DFT results

Formula  Space group  Case  Theory  Remark  Result
Co2NiAl3 intermetallic  P-3m1  Co_{Al}^{0} center (next to 6 Co and 2 Ni), 36-atom host supercell  GGA-PBE  doubtful  net spin magnetic moment per cell 9.422 μ_B
Hf3ZrS5Se3  Pm  -  PBE+D3(BJ)  -  calculated largest gap near E_F 0.480 eV; calculated ε(lowest unoccupied) − ε(highest occupied) 0.480 eV
Cs2HgGeCl6  Amm2  neutral Cl vacancy (next to 1 Ge and 1 Hg), 30-atom cell  GGA-PBEsol  -  average nearest-neighbor outward relaxation at the defect site -0.053 Å; maximum host-atom displacement 0.314 Å
lithium manganese arsenide (LiMnAs)  P4/nmm  (100)-oriented surface, film thickness 5.7 Å  GGA-PBE  not the ground state  net magnetization 0.87 μB per atom
Mn3Zn2Al  P4/mmm  (110) surface, 7.8 Å film  GGA-PBE  -  specific surface energy 1.68 J/m^2
Pt10In2AsP  Pmmm  As_{In}^{0} center, 28-atom host supercell  optB88-vdW  -  electronic DOS in a window of about ±0.4 eV centered on the Fermi energy 0.316 states/eV per atom
ordered Ge0.5Si0.5O2  C2221  P_{O} center (site 1 of 2), substituted fraction x = 1/16  r²SCAN  -  lattice constant a 7.222 Å; cell parameter along the b axis 7.234 Å; cell length c 7.080 Å; average of the 2 shortest interatomic distances from the doping site 2.240 Å; relative variation of the volume per atom 7.404 %
magnesium zinc oxide (Mg2ZnO3)  P-3m1  H_{i}^{0} center, biaxially strained by +3% in the (0001) plane ({111} in cubic notation), cell of 24 atoms  GGA-PBEsol  -  maximum host-atom displacement 0.299 Å
TiWO4  I-4m2  (100) surface, 3.9 Å film  AM05  -  electronic DOS in a window of about ±0.2 eV centered on the Fermi energy 0.423 states/eV per atom
ordered Sn0.2Si0.3Ge0.5  C2  -  HSE06@PBE  -  calculated electronic band gap 0.96 eV
AgCd2CCl  Pm  Cl_{i}^{0} center, pure-element reservoirs, 30-atom supercell  GGA-PBE  -  E_f 1.31 eV
aluminum zirconium carbide (Al4Zr2C5)  R-3m  -  AM05  -  electronic DOS in a window of about ±0.4 eV centered on the Fermi energy 0.176 states/eV per atom
Hf3TaSe7Te  P3m1  Vac_{Se}^{0} center (site 1 of 7), 36-atom host supercell  r²SCAN  -  electronic DOS in a window of about ±0.4 eV centered on the Fermi energy 0.381 states/eV per atom
ZrTiSi2  Pmc21  (010) surface, 5.2 Å film  DFT-LDA  -  electronic DOS in a window of about ±0.2 eV centered on the Fermi energy 1.233 states/eV per atom
MoTe4Br  P-1  -  PET-OMat-S+D3(BJ) (machine-learned potential)  -  volume per atom 28.8 Å^3/atom
GaAl5AsP5  Cm  -  GGA-PBE  -  electronic DOS in a window of about ±0.4 eV centered on the Fermi energy 0.226 states/eV per atom; ΔE_mix vs. C2/m GaAl5As6 and C2/m GaAl5P6 6.361 meV/atom
ZrSeTe  P-6m2  As_{Te} center, x_As = 25%  GGA-PBEsol  doubtful: the average over energy may be far from the value at the Fermi level itself, and can even change the other way  electronic DOS in a window of about ±0.4 eV centered on the Fermi energy 0.556 states/eV per atom
Cs  P63/mmc  (0001)-oriented surface, film thickness 13.2 Å  GGA-PBE  -  specific surface energy 0.06 J/m^2
MoSeTe  Cm  Vac_{Mo}^{0} center (next to 1 Se and 5 Te), pure-element reservoirs, 24-atom supercell  MACE-MPA-0 (machine-learned potential)  doubtful: it includes the strain energy of another functional's geometry  E_f 2.45 eV
ordered Ga0.5Al0.5P  P3m1  (11-20)-oriented surface, film thickness 3.9 Å  GGA-PBE  -  ionization potential (IP) 5.87 eV
MnCo2 intermetallic  P-3m1  Cr_{Mn} center, substituted fraction x = 1/9  DFT-LDA  -  lattice constant a 2.396 Å; cell length c 5.886 Å; average of the 12 shortest interatomic distances from the doping site 2.397 Å; relative variation of the volume per atom 0.309 %
titanium selenide (TiSe)  Pnma  Ti_{Se}^{0} center, in the selenium-rich limit, using a cell of 32 atoms  GGA-PBEsol  -  E_f 7.36 eV
TiSeTe  P-6m2  Sb_{Te} center, substituted fraction x = 1/8  DFT-LDA  -  electronic DOS in a window of about ±0.4 eV centered on the Fermi energy 0.724 states/eV per atom
scandium gallium aluminum oxide (ScGaAl2O6)  R3  -  DFT-LDA  -  ΔH_f -3.20 eV atom⁻¹
KCdSb  P4/nmm  (100) surface, 9.6 Å film  r²SCAN  -  average distance from each atom to its closest neighbor 3.090 Å; film thickness (nucleus to nucleus) 7.464 Å; min. internuclear distance 2.807 Å
ordered Hf0.75Zr0.25N  C2/m  (010)-oriented surface, film thickness 8.0 Å  r²SCAN  -  electronic DOS in a window of about ±0.2 eV centered on the Fermi energy 0.497 states/eV per atom
tantalum tungsten titanium silicide (Ta2WTiSi4)  Pmm2  Sc_{Ta} center (next to 6 Si, 2 Ta and 4 W), substituted fraction x = 1/8  GGA-PBE  -  electronic DOS in a window of about ±0.4 eV centered on the Fermi energy 0.484 states/eV per atom
Hf4CN2  I4/mmm  (100)-oriented surface, film thickness 4.5 Å  PET-OMat-S (machine-learned potential)  -  specific surface energy 1.60 J/m^2
ordered Ga0.5Al0.5N  R3m  (11-20)-oriented surface, film thickness 6.3 Å  HSE06@PBE  -  ionization potential (IP) 6.63 eV
LiFeP  P4/nmm  neutral Fe-on-Li antisite, 24-atom cell  r²SCAN  -  electronic DOS in a window of about ±0.4 eV centered on the Fermi energy 0.475 states/eV per atom; spin polarization near E_F -42.80 %; net spin magnetic moment per cell 5.672 μ_B; maximum local spin moment 3.058 μ_B
CoNiGeSi  Pmn21  (010)-oriented surface, film thickness 5.3 Å  AM05  -  electronic DOS in a window of about ±0.2 eV centered on the Fermi energy 1.059 states/eV per atom
Pb2O3  Cmcm  (010) surface, 16.6 Å film  GGA-PBEsol  -  CBM depth below vacuum 4.16 eV